1. Zr₃TiTe₈ (R3̄m): HSE06+D3(BJ) (remark: doubtful: it includes the strain energy of another functional's geometry) heat of formation -0.93 eV atom⁻¹
2. Mg₆TiO₈ (Fm3̄m): r²SCAN heat of formation -3.03 eV atom⁻¹
3. RbK₃Cl₈ (P1): PBEsol heat of formation -1.38 eV atom⁻¹
4. Zr₆Ru₂LiZn₃ (I4mm): r²SCAN+SOC heat of formation -0.35 eV atom⁻¹